DFT results

| Formula | System | Functional | Remark | Net Rh growth per cycle (100 °C) [atoms/nm²] | Net Rh growth per cycle (200 °C) [atoms/nm²] | Net Rh growth per cycle (300 °C) [atoms/nm²] |
|---|---|---|---|---|---|---|
| thermal atomic layer deposition of Rh on Rh(111) using Rh(CH2CHCH2)3, O2 and CH3OH, pulsed in that order | doses: 10 Pa for 2 s then 100 Pa for 10 s then 100 Pa for 10 s, with 5 s purges | a mean-field microkinetic model on RPBE//rev-vdW-DF2 (worse than guessing on published processes) | this model missed its lab check; depends on steps whose barriers are unknown; the model has no sink for the precursor's carbon, so any that stays limits growth; no growth of Rh, with solid RhO2 favoured; that may be false, as this functional puts deposition too far uphill | 0.00 | 0.00 | 0.00 |